Computed values

| crystal | case | functional | remark | result |
|---|---|---|---|---|
| amorphous SiO2 with 4.1 OH per nm² | MoO2Cl2 adsorbed on a full inhibitor layer of butyl(dimethylamino)dimethylsilane (bound by SiMe2(nBu)(NMe2) + H* → SiC6H15* + C2H7N; 2.1 per nm²), less one molecule per cell,, 1.45 nm² cell, gas at 10 Pa | transition-state theory on HSE06-D3(BJ)//r²SCAN+rVV10 | not checked against measurements; one patch of a glass that a learned potential made; the slab has a lower form; with estimated vibrations | log10 of the equilibrium site occupancy (fraction of sites) by the intact molecule at 400 °C, neglecting reactions -7.4 |
| bare W(110) | diethyl sulfide adsorbed, 1.13 nm² cell, gas at 10 Pa | transition-state theory on rev-vdW-DF2//r²SCAN+rVV10 | this method missed its lab check on desorption | log10 of the equilibrium site occupancy (fraction of sites) by the intact molecule at 250 °C, neglecting reactions 0.0 |